We ran DFT (r2SCAN) on ZnAl4As4S (#160) (+0.8% biaxial strain parallel to (0001)) and found that its out-of-plane strain ε⊥ for the (0001) orientation is -0.395 %.
When Pt2Al3 (#139) is calculated with hybrid DFT (HSE06), the DOS near EF (about ±0.2 eV) is 0.198 states/eV per atom.